Relaxed structures from a DFT study of these cases:
- a 2-atom Pd cluster on bare Si(100), with buckled dimers (p(2×2))
- a single Pd adatom on bare Si(100), with buckled dimers (p(2×2))
- a 3-atom Pd cluster on bare Si(100), with buckled dimers (p(2×2))
- a 4-atom Pd cluster on bare Si(100), with buckled dimers (p(2×2))
- a 5-atom Pd cluster on bare Si(100), with buckled dimers (p(2×2))
- a 6-atom Pd cluster on bare Si(100), with buckled dimers (p(2×2))

They can include metastable forms and reference structures, such as a clean host or a free molecule. Learned potentials proposed many of the starting structures, and made any amorphous part.

A slab (H16Pd4Si56), relaxed in rev-vdW-DF2 with the first 32 atoms held:
76
Lattice="10.8715 0 0 0 10.8715 0 0 0 27.7" pbc="T T F"
H 0.814 0.798 2.007
H 6.227 0.815 2
H 1.92 1.904 2.007
H 7.338 1.927 2
H 3.515 3.532 2.007
H 8.969 3.509 2
H 4.622 4.638 2.007
H 10.08 4.621 2
H 6.25 6.233 2.007
H 0.791 6.251 2
H 7.356 7.34 2.007
H 1.903 7.362 2
H 3.533 8.945 2
H 8.951 8.968 2.007
H 4.644 10.056 2
H 10.057 10.074 2.007
Si 0 0 2.928
Si 5.436 0 2.928
Si 2.718 2.718 2.928
Si 8.154 2.718 2.928
Si 0 5.436 2.928
Si 5.436 5.436 2.928
Si 2.718 8.154 2.928
Si 8.154 8.154 2.928
Si 4.077 1.359 4.287
Si 9.513 1.359 4.287
Si 1.359 4.077 4.287
Si 6.795 4.077 4.287
Si 4.077 6.795 4.287
Si 9.513 6.795 4.287
Si 1.359 9.513 4.287
Si 6.795 9.513 4.287
Si 2.73 0.007 5.643
Si 2.706 5.429 5.643
Si 10.865 8.141 5.643
Si 5.443 8.166 5.643
Si 8.119 0.031 5.667
Si 5.469 2.68 5.664
Si 10.839 2.755 5.664
Si 8.19 5.405 5.667
Si 1.358 1.393 6.956
Si 4.078 4.043 6.956
Si 1.317 6.754 7.021
Si 6.834 6.8 6.961
Si 9.475 9.508 6.961
Si 4.119 9.553 7.021
Si 6.822 1.388 7.153
Si 9.485 4.048 7.152
Si 10.807 0.063 8.231
Si 5.501 5.373 8.23
Si 2.718 2.719 8.34
Si 2.718 8.153 8.274
Si 8.154 8.154 8.357
Si 10.859 5.437 8.524
Si 5.448 10.87 8.523
Si 8.154 2.718 8.651
Si 4.125 6.744 9.488
Si 1.312 9.563 9.489
Si 4.079 1.467 9.846
Si 1.356 3.968 9.847
Si 9.601 1.232 9.896
Si 6.71 4.207 9.895
Si 9.38 6.775 9.871
Si 6.928 9.532 9.871
Pd 0.944 6.392 10.729
Pd 4.493 9.917 10.727
Si 2.278 0.368 10.934
Si 3.155 5.071 10.935
Si 5.825 7.695 10.899
Si 10.484 8.612 10.899
Si 0.615 2.079 11.039
Si 4.817 3.362 11.027
Si 7.544 6.033 11.155
Si 8.765 10.275 11.152
Pd 3.67 7.22 11.787
Pd 1.766 9.093 11.789

A slab (H16Pd4Si56), relaxed in PBEsol with the first 32 atoms held:
76
Lattice="10.8715 0 0 0 10.8715 0 0 0 27.7" pbc="T T F"
H 0.814 0.798 2.007
H 6.227 0.815 2
H 1.92 1.904 2.007
H 7.338 1.927 2
H 3.515 3.532 2.007
H 8.969 3.509 2
H 4.622 4.638 2.007
H 10.08 4.621 2
H 6.25 6.233 2.007
H 0.791 6.251 2
H 7.356 7.34 2.007
H 1.903 7.362 2
H 3.533 8.945 2
H 8.951 8.968 2.007
H 4.644 10.056 2
H 10.057 10.074 2.007
Si 0 0 2.928
Si 5.436 0 2.928
Si 2.718 2.718 2.928
Si 8.154 2.718 2.928
Si 0 5.436 2.928
Si 5.436 5.436 2.928
Si 2.718 8.154 2.928
Si 8.154 8.154 2.928
Si 4.077 1.359 4.287
Si 9.513 1.359 4.287
Si 1.359 4.077 4.287
Si 6.795 4.077 4.287
Si 4.077 6.795 4.287
Si 9.513 6.795 4.287
Si 1.359 9.513 4.287
Si 6.795 9.513 4.287
Si 2.723 0.013 5.614
Si 10.84 2.756 5.623
Si 2.705 5.43 5.629
Si 8.164 5.436 5.631
Si 5.451 8.17 5.64
Si 8.127 0.008 5.668
Si 5.472 2.669 5.66
Si 10.867 8.138 5.662
Si 1.363 1.409 6.899
Si 4.06 4.03 6.926
Si 9.444 4.041 7.037
Si 1.325 6.728 7.021
Si 6.837 6.817 6.967
Si 9.486 9.495 6.985
Si 4.153 9.612 6.98
Si 6.803 1.339 7.138
Si 10.806 0.113 8.19
Si 5.469 5.379 8.189
Si 2.767 8.231 8.211
Si 2.711 2.7 8.295
Si 8.188 8.133 8.418
Si 8.14 2.73 8.533
Si 10.732 5.312 8.514
Si 5.42 0.008 8.563
Si 1.371 9.656 9.422
Pd 1.802 6.344 9.459
Si 4.331 6.935 9.466
Si 9.674 1.412 9.798
Si 4.046 1.501 9.842
Si 1.302 3.826 9.811
Si 6.609 4.08 9.783
Si 9.476 6.753 9.942
Si 6.718 9.341 9.882
Si 3.351 4.834 10.606
Si 7.307 6.161 10.569
Si 8.706 10.331 10.608
Si 2.054 0.656 10.742
Si 10.462 8.861 10.874
Si 4.934 3.214 11.232
Si 5.706 7.717 11.308
Si 0.411 2.26 11.36
Pd 0.31 6.869 11.63
Pd 3.379 7.053 11.599
Pd 1.753 9.325 11.702

A slab (H16Pd4Si56), relaxed in rev-vdW-DF2 with the first 32 atoms held:
76
Lattice="10.8715 0 0 0 10.8715 0 0 0 27.7" pbc="T T F"
H 0.814 0.798 2.007
H 6.227 0.815 2
H 1.92 1.904 2.007
H 7.338 1.927 2
H 3.515 3.532 2.007
H 8.969 3.509 2
H 4.622 4.638 2.007
H 10.08 4.621 2
H 6.25 6.233 2.007
H 0.791 6.251 2
H 7.356 7.34 2.007
H 1.903 7.362 2
H 3.533 8.945 2
H 8.951 8.968 2.007
H 4.644 10.056 2
H 10.057 10.074 2.007
Si 0 0 2.928
Si 5.436 0 2.928
Si 2.718 2.718 2.928
Si 8.154 2.718 2.928
Si 0 5.436 2.928
Si 5.436 5.436 2.928
Si 2.718 8.154 2.928
Si 8.154 8.154 2.928
Si 4.077 1.359 4.287
Si 9.513 1.359 4.287
Si 1.359 4.077 4.287
Si 6.795 4.077 4.287
Si 4.077 6.795 4.287
Si 9.513 6.795 4.287
Si 1.359 9.513 4.287
Si 6.795 9.513 4.287
Si 2.726 0.01 5.626
Si 10.842 2.752 5.636
Si 2.703 5.435 5.649
Si 8.164 5.433 5.644
Si 8.125 0.012 5.679
Si 5.468 2.675 5.673
Si 10.868 8.14 5.675
Si 5.447 8.17 5.651
Si 1.363 1.401 6.922
Si 4.064 4.039 6.955
Si 6.828 6.809 6.984
Si 9.487 9.502 7.003
Si 4.146 9.604 7.011
Si 9.446 4.038 7.062
Si 1.332 6.744 7.059
Si 6.799 1.343 7.158
Si 10.808 0.109 8.23
Si 5.462 5.388 8.243
Si 2.715 2.695 8.319
Si 2.764 8.242 8.283
Si 8.174 8.139 8.425
Si 10.748 5.317 8.53
Si 5.419 0.007 8.594
Si 8.138 2.728 8.57
Si 4.327 6.938 9.549
Si 1.363 9.668 9.507
Pd 1.795 6.354 9.568
Si 9.665 1.405 9.848
Si 1.315 3.824 9.848
Si 6.612 4.08 9.838
Si 4.041 1.494 9.884
Si 9.47 6.756 9.95
Si 6.746 9.366 9.921
Si 3.341 4.823 10.727
Si 7.335 6.141 10.67
Si 2.048 0.665 10.822
Si 8.692 10.365 10.768
Si 10.439 8.855 10.948
Si 4.955 3.181 11.309
Si 0.388 2.297 11.426
Si 5.74 7.743 11.368
Pd 0.234 6.843 11.746
Pd 3.403 7.051 11.723
Pd 1.735 9.328 11.821

A slab (H16Pd5Si56), relaxed in r2SCAN+rVV10 with the first 32 atoms held:
77
Lattice="10.8715 0 0 0 10.8715 0 0 0 27.7" pbc="T T F"
H 0.814 0.798 2.007
H 6.227 0.815 2
H 1.92 1.904 2.007
H 7.338 1.927 2
H 3.515 3.532 2.007
H 8.969 3.509 2
H 4.622 4.638 2.007
H 10.08 4.621 2
H 6.25 6.233 2.007
H 0.791 6.251 2
H 7.356 7.34 2.007
H 1.903 7.362 2
H 3.533 8.945 2
H 8.951 8.968 2.007
H 4.644 10.056 2
H 10.057 10.074 2.007
Si 0 0 2.928
Si 5.436 0 2.928
Si 2.718 2.718 2.928
Si 8.154 2.718 2.928
Si 0 5.436 2.928
Si 5.436 5.436 2.928
Si 2.718 8.154 2.928
Si 8.154 8.154 2.928
Si 4.077 1.359 4.287
Si 9.513 1.359 4.287
Si 1.359 4.077 4.287
Si 6.795 4.077 4.287
Si 4.077 6.795 4.287
Si 9.513 6.795 4.287
Si 1.359 9.513 4.287
Si 6.795 9.513 4.287
Si 5.446 2.688 5.638
Si 10.862 2.753 5.626
Si 8.16 5.454 5.638
Si 8.146 10.854 5.637
Si 2.689 5.456 5.662
Si 0.036 8.111 5.677
Si 5.404 8.196 5.664
Si 2.741 10.848 5.653
Si 1.371 1.381 6.909
Si 4.069 4.072 6.929
Si 6.77 1.301 7.017
Si 9.546 4.133 7.01
Si 6.81 6.852 6.951
Si 9.504 9.47 6.956
Si 1.39 6.795 7.146
Si 4.04 9.499 7.122
Si 0.007 0.01 8.188
Si 5.383 5.503 8.205
Si 2.724 2.712 8.291
Si 8.155 2.732 8.258
Si 8.146 8.172 8.375
Si 0.011 5.429 8.525
Si 5.444 10.826 8.498
Si 2.739 8.128 8.6
Si 9.578 1.397 9.532
Si 6.743 4.134 9.468
Si 1.228 9.612 9.741
Si 4.108 1.462 9.785
Si 1.467 3.986 9.864
Si 4.282 6.779 9.877
Si 9.512 6.874 9.902
Si 6.674 9.297 9.866
Si 2.106 0.72 10.665
Pd 6.452 0.941 10.678
Pd 10.05 4.434 10.654
Si 3.531 4.715 10.684
Si 7.576 5.923 10.822
Si 8.578 10.442 10.755
Si 10.227 8.809 11.014
Si 0.33 2.272 11.137
Si 5.203 3.125 11.107
Si 5.924 7.629 11.38
Pd 7.429 3.691 11.667
Pd 9.083 1.573 11.881
Pd 0.456 10.67 11.975

A slab (H16Pd5Si56), relaxed in r2SCAN+rVV10 with the first 32 atoms held:
77
Lattice="10.8715 0 0 0 10.8715 0 0 0 27.7" pbc="T T F"
H 0.814 0.798 2.007
H 6.227 0.815 2
H 1.92 1.904 2.007
H 7.338 1.927 2
H 3.515 3.532 2.007
H 8.969 3.509 2
H 4.622 4.638 2.007
H 10.08 4.621 2
H 6.25 6.233 2.007
H 0.791 6.251 2
H 7.356 7.34 2.007
H 1.903 7.362 2
H 3.533 8.945 2
H 8.951 8.968 2.007
H 4.644 10.056 2
H 10.057 10.074 2.007
Si 0 0 2.928
Si 5.436 0 2.928
Si 2.718 2.718 2.928
Si 8.154 2.718 2.928
Si 0 5.436 2.928
Si 5.436 5.436 2.928
Si 2.718 8.154 2.928
Si 8.154 8.154 2.928
Si 4.077 1.359 4.287
Si 9.513 1.359 4.287
Si 1.359 4.077 4.287
Si 6.795 4.077 4.287
Si 4.077 6.795 4.287
Si 9.513 6.795 4.287
Si 1.359 9.513 4.287
Si 6.795 9.513 4.287
Si 8.149 0.012 5.646
Si 5.477 2.681 5.643
Si 2.733 5.436 5.612
Si 0.021 8.156 5.632
Si 10.852 2.72 5.667
Si 8.144 5.42 5.651
Si 5.395 8.194 5.664
Si 2.734 10.847 5.674
Si 4.109 4.069 6.911
Si 6.728 6.775 6.943
Si 9.524 9.524 6.949
Si 1.339 1.331 6.976
Si 9.445 4.035 7.045
Si 1.445 6.848 6.974
Si 6.766 1.297 7.075
Si 4.093 9.546 7.139
Si 2.801 2.653 8.21
Si 0.085 5.468 8.25
Si 8.091 8.177 8.207
Si 5.382 5.425 8.317
Si 10.851 10.866 8.373
Si 8.052 2.583 8.545
Si 2.739 8.145 8.498
Si 5.462 0.004 8.595
Si 1.478 4.05 9.486
Pd 9.046 4.532 9.522
Si 9.636 7.017 9.482
Si 4.155 1.581 9.848
Si 6.561 4.067 9.826
Si 6.838 9.327 9.833
Si 1.327 9.531 9.838
Si 9.526 1.292 9.931
Si 4.225 6.842 9.851
Si 2.225 0.622 10.701
Si 7.577 6.065 10.749
Pd 1.793 7.133 10.69
Si 8.912 10.044 10.681
Si 3.273 4.907 10.82
Si 0.678 2.306 10.997
Si 10.552 8.427 11.196
Si 5.931 7.671 11.266
Si 4.963 3.243 11.384
Pd 9.513 2.969 11.681
Pd 9.8 6.18 11.674
Pd 1.105 4.527 11.754

A slab (H16Pd5Si56), relaxed in r2SCAN+rVV10 with the first 32 atoms held:
77
Lattice="10.8715 0 0 0 10.8715 0 0 0 27.7" pbc="T T F"
H 0.814 0.798 2.007
H 6.227 0.815 2
H 1.92 1.904 2.007
H 7.338 1.927 2
H 3.515 3.532 2.007
H 8.969 3.509 2
H 4.622 4.638 2.007
H 10.08 4.621 2
H 6.25 6.233 2.007
H 0.791 6.251 2
H 7.356 7.34 2.007
H 1.903 7.362 2
H 3.533 8.945 2
H 8.951 8.968 2.007
H 4.644 10.056 2
H 10.057 10.074 2.007
Si 0 0 2.928
Si 5.436 0 2.928
Si 2.718 2.718 2.928
Si 8.154 2.718 2.928
Si 0 5.436 2.928
Si 5.436 5.436 2.928
Si 2.718 8.154 2.928
Si 8.154 8.154 2.928
Si 4.077 1.359 4.287
Si 9.513 1.359 4.287
Si 1.359 4.077 4.287
Si 6.795 4.077 4.287
Si 4.077 6.795 4.287
Si 9.513 6.795 4.287
Si 1.359 9.513 4.287
Si 6.795 9.513 4.287
Si 2.732 0.008 5.636
Si 2.703 5.426 5.626
Si 10.869 8.134 5.635
Si 5.441 8.174 5.626
Si 8.12 0.021 5.655
Si 5.468 2.678 5.66
Si 10.847 2.757 5.655
Si 8.19 5.409 5.661
Si 1.367 1.399 6.942
Si 4.063 4.038 6.932
Si 6.827 6.812 6.932
Si 9.478 9.5 6.94
Si 1.327 6.749 7.006
Si 4.119 9.549 7.007
Si 6.824 1.371 7.135
Si 9.497 4.052 7.135
Si 10.806 0.065 8.184
Si 5.443 5.427 8.166
Si 2.721 2.72 8.338
Si 8.154 8.149 8.336
Si 2.712 8.159 8.254
Si 0.021 5.412 8.508
Si 5.46 10.853 8.508
Si 8.172 2.7 8.595
Si 1.297 9.579 9.44
Si 4.104 6.766 9.505
Si 6.673 4.196 9.725
Si 9.63 1.245 9.846
Si 4.034 1.381 9.831
Si 9.493 6.838 9.831
Si 1.371 3.938 9.866
Si 6.932 9.499 9.863
Pd 0.981 6.327 10.697
Pd 4.545 9.892 10.698
Si 2.249 0.311 10.932
Si 4.773 3.326 10.861
Si 3.176 5.072 10.929
Si 7.542 6.101 10.85
Si 5.797 7.696 10.928
Si 10.562 8.624 10.93
Si 0.612 2.059 11.045
Si 8.815 10.258 11.036
Pd 1.881 8.991 11.69
Pd 3.74 7.13 11.886
Pd 5.766 5.109 11.971

A slab (H16Pd5Si56), relaxed in r2SCAN+rVV10 with the first 32 atoms held:
77
Lattice="10.8715 0 0 0 10.8715 0 0 0 27.7" pbc="T T F"
H 0.814 0.798 2.007
H 6.227 0.815 2
H 1.92 1.904 2.007
H 7.338 1.927 2
H 3.515 3.532 2.007
H 8.969 3.509 2
H 4.622 4.638 2.007
H 10.08 4.621 2
H 6.25 6.233 2.007
H 0.791 6.251 2
H 7.356 7.34 2.007
H 1.903 7.362 2
H 3.533 8.945 2
H 8.951 8.968 2.007
H 4.644 10.056 2
H 10.057 10.074 2.007
Si 0 0 2.928
Si 5.436 0 2.928
Si 2.718 2.718 2.928
Si 8.154 2.718 2.928
Si 0 5.436 2.928
Si 5.436 5.436 2.928
Si 2.718 8.154 2.928
Si 8.154 8.154 2.928
Si 4.077 1.359 4.287
Si 9.513 1.359 4.287
Si 1.359 4.077 4.287
Si 6.795 4.077 4.287
Si 4.077 6.795 4.287
Si 9.513 6.795 4.287
Si 1.359 9.513 4.287
Si 6.795 9.513 4.287
Si 5.443 2.689 5.634
Si 10.867 2.749 5.623
Si 8.16 5.451 5.631
Si 8.149 10.852 5.63
Si 2.684 5.46 5.651
Si 0.034 8.11 5.675
Si 5.406 8.199 5.661
Si 2.746 10.846 5.652
Si 1.371 1.372 6.912
Si 4.054 4.071 6.919
Si 6.806 6.843 6.945
Si 6.776 1.302 7.01
Si 9.546 4.13 7.004
Si 9.495 9.462 6.958
Si 4.044 9.498 7.133
Si 1.397 6.798 7.152
Si 10.869 0.002 8.182
Si 5.367 5.503 8.183
Si 2.728 2.706 8.284
Si 8.153 2.733 8.255
Si 8.149 8.147 8.376
Si 0.011 5.425 8.521
Si 5.469 10.824 8.501
Si 2.737 8.137 8.607
Si 6.757 4.173 9.442
Si 9.562 1.377 9.528
Si 1.227 9.641 9.739
Si 4.127 1.486 9.783
Si 1.464 3.951 9.875
Si 4.277 6.754 9.863
Si 9.539 6.895 9.91
Si 6.694 9.273 9.884
Si 2.115 0.765 10.661
Pd 6.419 0.915 10.662
Pd 10.056 4.478 10.652
Si 3.527 4.693 10.687
Si 8.593 10.415 10.742
Si 7.594 5.917 10.805
Si 0.295 2.261 11.134
Si 5.22 3.152 11.098
Si 10.262 8.806 11.071
Si 5.927 7.588 11.373
Pd 7.437 3.68 11.647
Pd 9.048 1.55 11.879
Pd 0.478 10.703 11.97

A slab (H16Pd5Si56), relaxed in r2SCAN+rVV10 with the first 32 atoms held:
77
Lattice="10.8715 0 0 0 10.8715 0 0 0 27.7" pbc="T T F"
H 0.814 0.798 2.007
H 6.227 0.815 2
H 1.92 1.904 2.007
H 7.338 1.927 2
H 3.515 3.532 2.007
H 8.969 3.509 2
H 4.622 4.638 2.007
H 10.08 4.621 2
H 6.25 6.233 2.007
H 0.791 6.251 2
H 7.356 7.34 2.007
H 1.903 7.362 2
H 3.533 8.945 2
H 8.951 8.968 2.007
H 4.644 10.056 2
H 10.057 10.074 2.007
Si 0 0 2.928
Si 5.436 0 2.928
Si 2.718 2.718 2.928
Si 8.154 2.718 2.928
Si 0 5.436 2.928
Si 5.436 5.436 2.928
Si 2.718 8.154 2.928
Si 8.154 8.154 2.928
Si 4.077 1.359 4.287
Si 9.513 1.359 4.287
Si 1.359 4.077 4.287
Si 6.795 4.077 4.287
Si 4.077 6.795 4.287
Si 9.513 6.795 4.287
Si 1.359 9.513 4.287
Si 6.795 9.513 4.287
Si 8.119 0.036 5.649
Si 10.857 2.718 5.631
Si 2.732 5.44 5.63
Si 8.152 5.424 5.639
Si 0.02 8.147 5.627
Si 5.466 2.687 5.658
Si 5.405 8.186 5.656
Si 2.743 10.846 5.663
Si 1.358 1.349 6.95
Si 6.756 6.786 6.948
Si 9.501 9.525 6.913
Si 9.485 4.043 7.014
Si 4.101 4.069 6.952
Si 1.411 6.826 6.997
Si 6.771 1.339 7.128
Si 4.107 9.541 7.126
Si 8.083 8.217 8.215
Si 10.841 -0.001 8.263
Si 2.742 2.695 8.26
Si 0.027 5.433 8.268
Si 5.433 5.426 8.321
Si 8.128 2.733 8.488
Si 2.743 8.155 8.466
Si 5.43 0.012 8.603
Si 9.483 6.849 9.452
Si 1.415 4.079 9.58
Si 1.371 9.686 9.742
Si 9.467 1.218 9.771
Si 6.699 4.114 9.844
Si 4.156 6.73 9.837
Si 6.861 9.398 9.847
Si 3.998 1.493 9.856
Pd 9.045 3.689 10.659
Pd 1.786 7.503 10.677
Si 0.414 2.222 10.803
Si 10.425 8.563 10.8
Si 7.859 5.899 10.939
Si 2.134 0.62 10.989
Si 4.826 3.342 11.05
Si 6.068 7.501 10.984
Si 8.727 10.237 10.993
Si 3.049 5.013 11.059
Pd 10.091 6.368 11.692
Pd 0.764 4.195 11.863
Pd 2.227 6.137 12.863

A slab (H16Pd5Si56), relaxed in r2SCAN+rVV10 with the first 32 atoms held:
77
Lattice="10.8715 0 0 0 10.8715 0 0 0 27.7" pbc="T T F"
H 0.814 0.798 2.007
H 6.227 0.815 2
H 1.92 1.904 2.007
H 7.338 1.927 2
H 3.515 3.532 2.007
H 8.969 3.509 2
H 4.622 4.638 2.007
H 10.08 4.621 2
H 6.25 6.233 2.007
H 0.791 6.251 2
H 7.356 7.34 2.007
H 1.903 7.362 2
H 3.533 8.945 2
H 8.951 8.968 2.007
H 4.644 10.056 2
H 10.057 10.074 2.007
Si 0 0 2.928
Si 5.436 0 2.928
Si 2.718 2.718 2.928
Si 8.154 2.718 2.928
Si 0 5.436 2.928
Si 5.436 5.436 2.928
Si 2.718 8.154 2.928
Si 8.154 8.154 2.928
Si 4.077 1.359 4.287
Si 9.513 1.359 4.287
Si 1.359 4.077 4.287
Si 6.795 4.077 4.287
Si 4.077 6.795 4.287
Si 9.513 6.795 4.287
Si 1.359 9.513 4.287
Si 6.795 9.513 4.287
Si 8.099 0.07 5.631
Si 2.736 5.417 5.613
Si 0.001 8.148 5.629
Si 2.734 10.855 5.644
Si 5.445 2.698 5.651
Si 10.87 2.706 5.675
Si 8.19 5.414 5.654
Si 5.415 8.176 5.652
Si 6.822 6.813 6.936
Si 9.466 9.561 6.886
Si 1.371 1.312 7.004
Si 4.066 4.039 6.969
Si 1.381 6.762 6.953
Si 6.797 1.419 7.111
Si 9.518 4.051 7.09
Si 4.067 9.529 7.071
Si 5.495 5.406 8.232
Si 8.135 8.23 8.276
Si 10.84 10.804 8.305
Si 2.723 2.676 8.361
Si 0.051 5.434 8.39
Si 2.675 8.113 8.37
Si 5.427 0.033 8.467
Si 8.158 2.758 8.56
Si 9.941 7.268 9.48
Si 4.085 6.676 9.553
Si 0.81 8.967 9.563
Si 9.523 1.211 9.805
Si 1.394 4.082 9.772
Si 6.868 9.558 9.809
Si 4.046 1.366 9.886
Si 6.898 4.37 9.85
Si 4.809 3.478 10.509
Si 0.635 2.08 10.681
Si 7.67 6.49 10.85
Si 5.723 7.728 10.92
Pd 4.568 9.926 10.867
Si 3.154 5.002 11.016
Si 8.778 10.101 11.051
Pd 2.382 0.763 11.389
Pd 9.517 7.713 11.708
Pd 0.252 9.918 11.7
Pd 3.375 7.261 11.829
Si 2.624 9.485 12.16
Si 1.019 7.684 12.289

A slab (H16Pd5Si56), relaxed in r2SCAN+rVV10 with the first 32 atoms held:
77
Lattice="10.8715 0 0 0 10.8715 0 0 0 27.7" pbc="T T F"
H 0.814 0.798 2.007
H 6.227 0.815 2
H 1.92 1.904 2.007
H 7.338 1.927 2
H 3.515 3.532 2.007
H 8.969 3.509 2
H 4.622 4.638 2.007
H 10.08 4.621 2
H 6.25 6.233 2.007
H 0.791 6.251 2
H 7.356 7.34 2.007
H 1.903 7.362 2
H 3.533 8.945 2
H 8.951 8.968 2.007
H 4.644 10.056 2
H 10.057 10.074 2.007
Si 0 0 2.928
Si 5.436 0 2.928
Si 2.718 2.718 2.928
Si 8.154 2.718 2.928
Si 0 5.436 2.928
Si 5.436 5.436 2.928
Si 2.718 8.154 2.928
Si 8.154 8.154 2.928
Si 4.077 1.359 4.287
Si 9.513 1.359 4.287
Si 1.359 4.077 4.287
Si 6.795 4.077 4.287
Si 4.077 6.795 4.287
Si 9.513 6.795 4.287
Si 1.359 9.513 4.287
Si 6.795 9.513 4.287
Si 2.695 0 5.637
Si 8.176 0.001 5.641
Si 5.435 2.745 5.61
Si 2.688 5.47 5.648
Si 0.081 8.079 5.632
Si 5.408 8.165 5.635
Si 10.82 2.755 5.671
Si 8.18 5.406 5.661
Si 4.074 4.113 6.924
Si 6.79 6.784 6.928
Si 9.629 9.457 6.925
Si 1.312 1.367 6.959
Si 6.784 1.422 6.985
Si 4.003 9.48 7.013
Si 1.355 6.752 7.149
Si 9.528 4.119 7.158
Si 2.677 2.78 8.199
Si 8.232 8.084 8.21
Si 5.395 0.014 8.254
Si 5.42 5.462 8.284
Pd 8.544 0.329 8.409
Si 0.084 10.836 8.375
Si 2.673 8.179 8.519
Si 8.157 2.788 8.561
Si 10.868 5.447 8.629
Si 4.038 1.445 9.496
Si 6.837 9.471 9.454
Si 1.44 3.927 9.841
Si 6.688 4.184 9.827
Si 4.151 6.789 9.8
Si 9.494 7 9.894
Si 1.17 9.421 9.93
Si 9.684 1.591 10.156
Pd 7.215 1.884 10.739
Si 3.45 4.743 10.685
Si 7.452 6.211 10.708
Pd 3.645 9.121 10.723
Si 2.306 0.456 10.809
Si 8.735 10.416 10.869
Si 5.853 7.896 11.041
Si 5 3.072 11.103
Si 0.734 2.193 11.312
Si 10.347 8.655 11.391
Pd 4.467 0.882 11.742
Pd 6.541 10.058 11.695

A slab (H16Pd5Si56), relaxed in PBEsol with the first 32 atoms held:
77
Lattice="10.8715 0 0 0 10.8715 0 0 0 27.7" pbc="T T F"
H 0.814 0.798 2.007
H 6.227 0.815 2
H 1.92 1.904 2.007
H 7.338 1.927 2
H 3.515 3.532 2.007
H 8.969 3.509 2
H 4.622 4.638 2.007
H 10.08 4.621 2
H 6.25 6.233 2.007
H 0.791 6.251 2
H 7.356 7.34 2.007
H 1.903 7.362 2
H 3.533 8.945 2
H 8.951 8.968 2.007
H 4.644 10.056 2
H 10.057 10.074 2.007
Si 0 0 2.928
Si 5.436 0 2.928
Si 2.718 2.718 2.928
Si 8.154 2.718 2.928
Si 0 5.436 2.928
Si 5.436 5.436 2.928
Si 2.718 8.154 2.928
Si 8.154 8.154 2.928
Si 4.077 1.359 4.287
Si 9.513 1.359 4.287
Si 1.359 4.077 4.287
Si 6.795 4.077 4.287
Si 4.077 6.795 4.287
Si 9.513 6.795 4.287
Si 1.359 9.513 4.287
Si 6.795 9.513 4.287
Si 2.718 0.024 5.619
Si 2.722 5.408 5.628
Si 8.195 5.398 5.641
Si 10.869 8.122 5.614
Si 5.428 8.188 5.611
Si 8.117 0.045 5.654
Si 5.466 2.671 5.691
Si 10.843 2.759 5.671
Si 6.858 6.843 6.867
Si 9.522 9.541 6.894
Si 1.403 1.424 6.958
Si 4.095 4.063 6.985
Si 1.291 6.702 6.967
Si 4.085 9.56 6.977
Si 9.461 4.041 7.148
Si 6.835 1.366 7.191
Si 10.835 0.079 8.192
Si 5.491 5.517 8.167
Si 2.646 8.156 8.162
Si 8.195 8.188 8.253
Si 2.727 2.745 8.396
Si 10.869 5.375 8.497
Si 5.428 10.831 8.485
Si 8.168 2.712 8.672
Si 4.017 6.79 9.419
Si 1.309 9.543 9.455
Si 6.781 4.433 9.806
Si 9.505 6.979 9.827
Si 9.659 1.187 9.876
Si 4.15 1.485 9.885
Si 1.175 3.766 9.883
Si 6.854 8.997 10.068
Si 9.035 9.802 10.561
Pd 4.767 9.953 10.594
Si 2.205 0.448 10.735
Si 3.062 5.066 10.681
Pd 0.766 6.261 10.665
Si 7.312 6.683 10.723
Si 4.845 3.539 10.829
Si 10.839 8.515 11.296
Si 0.472 2.029 11.382
Si 4.566 7.716 11.517
Pd 2.311 9.007 11.554
Pd 5.63 5.577 11.889
Pd 2.896 6.435 12.511

A slab (H16Pd5Si56), relaxed in rev-vdW-DF2 with the first 32 atoms held:
77
Lattice="10.8715 0 0 0 10.8715 0 0 0 27.7" pbc="T T F"
H 0.814 0.798 2.007
H 6.227 0.815 2
H 1.92 1.904 2.007
H 7.338 1.927 2
H 3.515 3.532 2.007
H 8.969 3.509 2
H 4.622 4.638 2.007
H 10.08 4.621 2
H 6.25 6.233 2.007
H 0.791 6.251 2
H 7.356 7.34 2.007
H 1.903 7.362 2
H 3.533 8.945 2
H 8.951 8.968 2.007
H 4.644 10.056 2
H 10.057 10.074 2.007
Si 0 0 2.928
Si 5.436 0 2.928
Si 2.718 2.718 2.928
Si 8.154 2.718 2.928
Si 0 5.436 2.928
Si 5.436 5.436 2.928
Si 2.718 8.154 2.928
Si 8.154 8.154 2.928
Si 4.077 1.359 4.287
Si 9.513 1.359 4.287
Si 1.359 4.077 4.287
Si 6.795 4.077 4.287
Si 4.077 6.795 4.287
Si 9.513 6.795 4.287
Si 1.359 9.513 4.287
Si 6.795 9.513 4.287
Si 2.729 0.011 5.642
Si 2.716 5.414 5.64
Si 0.01 8.125 5.647
Si 5.434 8.181 5.636
Si 8.123 0.022 5.658
Si 5.469 2.675 5.688
Si 10.848 2.757 5.671
Si 8.183 5.406 5.66
Si 6.81 6.801 6.934
Si 9.493 9.512 6.94
Si 1.382 1.405 6.969
Si 4.062 4.029 6.985
Si 1.348 6.737 7.029
Si 4.114 9.562 7.026
Si 9.48 4.056 7.144
Si 6.838 1.359 7.166
Si 10.805 0.072 8.217
Si 5.436 5.437 8.225
Si 8.17 8.139 8.306
Si 2.72 8.168 8.291
Si 2.72 2.712 8.415
Si 0.038 5.384 8.516
Si 5.453 10.855 8.547
Si 8.18 2.693 8.63
Si 1.323 9.607 9.484
Si 4.142 6.836 9.582
Si 6.658 4.179 9.779
Si 9.586 6.93 9.806
Si 9.731 1.334 9.91
Si 1.23 3.827 9.921
Si 6.908 9.377 9.909
Si 4.124 1.464 9.952
Si 3.172 4.948 10.736
Si 7.567 6.18 10.676
Pd 1.012 6.359 10.716
Pd 4.633 9.905 10.712
Si 8.979 10.125 10.72
Si 2.167 0.49 10.853
Si 4.851 3.352 11.185
Si 5.742 7.691 11.222
Si 10.668 8.572 11.195
Si 0.482 2.174 11.48
Pd 2.038 9.103 11.694
Pd 3.622 6.923 11.963
Pd 5.971 5.263 12.072
